DFT results

| crystal | case | theory | remark | result |
|---|---|---|---|---|
| vacuum-separated Hf0.5Zr0.5O2 (100) slab containing 6 cation planes and constructed from the non-centrosymmetric orthorhombic structure (space group Pca2_1) | polarization along the c axis, alternating Hf/Zr layers, coverage of 3 H2O per 26 Å² on each surface | r2SCAN+rVV10 | this method missed its lab check; the bare film is only metastable | adsorption energy per H2O relative to the bare film (negative if favorable) -1.277 eV |
| free-standing (100) slab of nonpolar orthorhombic (Pbcn) ZrO2 with 6 cation layers | indexed with a = 5.0 Å, b = 5.6 Å, c = 5.2 Å, coverage of 1 HF per 29 Å² on each surface | r2SCAN on r2SCAN+rVV10 geometries | not checked against measurements; the Pbcn crystal isn't quite a minimum; the bare film is only metastable | adsorption energy per HF relative to the bare film (negative if favorable) -2.770 eV |
| antipolar Pbca HfO2 (100) slab in vacuum (6 cation layers) | indexed with a = 10.0 Å, b = 5.2 Å, c = 5.0 Å, coverage of 1 HCl per 26 Å² on each surface | r2SCAN on r2SCAN+rVV10 geometries | not checked against measurements; the bare film is only metastable | adsorption energy per HCl relative to the bare film (negative if favorable) -2.059 eV |